Computed values

Rb2HgO2 (I4/mmm), (001) slab, terminated by Rb over O by DFT (r2SCAN) => surface formation energy 0.24 J m-2
Sc2RuAg3 (P4/mmm), (100) slab, terminated by half a layer of RuAg2 over Sc2Ag by DFT (r2SCAN) => surface formation energy 1.56 J m-2
PaP2 (P4/nmm), (101) slab, terminated by P over P and Pa by DFT (r2SCAN) => surface formation energy 1.20 J m-2
SrSc2O4 (Cmcm), (100) slab, terminated by SrSc2O4 over SrSc2O4 by DFT (r2SCAN) => surface formation energy 1.47 J m-2
Ba2SrO3 (Immm), (001) slab, terminated by Ba over O by DFT (r2SCAN) => surface formation energy 0.79 J m-2
CoNi8 (I4/mmm), (110) slab, terminated by 3 Ni over CoNi2 by DFT (r2SCAN) => surface formation energy 2.56 J m-2
Co2Al9 (P21/c), (111) slab, terminated by Al over Al and 2 Al by DFT (r2SCAN) => surface formation energy 1.39 J m-2
hcp Sc (P63/mmc), (10-10) slab, terminated by Sc over Sc by DFT (r2SCAN) => surface formation energy 1.37 J m-2